Computed values

Crystal	Symmetry	Case	Theory	Remark	Result
hexagonal BN	P-6m2, No. 187	substitutional O impurity at the N site (site 1 of 2), on 1 of 24 sublattice sites	rVV10	-	net spin magnetisation per cell 1 μ_B; largest local magnetic moment (spin contribution) 0.037 μ_B
orthorhombic Al3CoTi2	Pmm2, No. 25	substitutional Ga impurity at the Al site (site 5 of 6), 8.33% Ga-doped	PBEsol	doubtful: differences from other cells or methods may come from unequal k-meshes, smearings or other settings	net spin magnetisation per cell 1.426 μ_B; largest local magnetic moment (spin contribution) 0.555 μ_B
Bi2Sb2SeSTe4	-	neutral Te vacancy (site 2 of 4) in a sheet, supercell of 20 atoms	AM05	doubtful	net spin magnetisation per cell 0.201 μ_B; largest local magnetic moment (spin contribution) 0.057 μ_B
rhombohedral Bi2S3	R-3m, No. 166	substitutional Sb impurity at the S site (3-fold site), 4.76% Sb-doped	r2SCAN+D3(BJ)	-	net spin magnetisation per cell 0.994 μ_B; largest local magnetic moment (spin contribution) 0.156 μ_B
ZnSiN2	P3m1	neutral Si vacancy, 36-atom cell	PBE	doubtful: the moment doesn't fit the electron count, so bands are partly filled on this k-mesh	net spin magnetisation per cell 1.351 μ_B; largest local magnetic moment (spin contribution) 0.143 μ_B
natisite-type TiLi2SiO5	-	substitutional Bi impurity at the Ti site, on 1 of 4 sublattice sites	PBEsol	-	net spin magnetisation per cell 0.999 μ_B; largest local magnetic moment (spin contribution) 0.192 μ_B
hexagonal LaCl3	P63/m	neutral Cl vacancy, 24-atom cell	r2SCAN	-	net spin magnetisation per cell 1 μ_B; largest local magnetic moment (spin contribution) 0.132 μ_B
SnGe2N4	Cc	Fe substituting for Ge (site 2 of 2), 12.5% Fe	PBE	-	net spin magnetisation per cell 4.001 μ_B; largest local magnetic moment (spin contribution) 3.148 μ_B
Ag	-	Mn substitutional, on 1 of 27 sublattice sites	revPBE	-	net spin magnetisation per cell 4.77 μ_B; largest local magnetic moment (spin contribution) 4.235 μ_B
AuAlV2O7	C2	Zr substituting for V, 1 in 6	PBEsol	-	net spin magnetisation per cell 1 μ_B; largest local magnetic moment (spin contribution) 0.345 μ_B
cubic ZrBaO3	Pm-3m, No. 221	neutral Zr vacancy, supercell of 40 atoms	HSE06	doubtful	net spin magnetisation per cell 4 μ_B
rhombohedral Al2GaInO6	R3, No. 146	neutral Al vacancy (site 2 of 2), supercell of 40 atoms	PBEsol	-	net spin magnetisation per cell 3 μ_B; largest local magnetic moment (spin contribution) 0.321 μ_B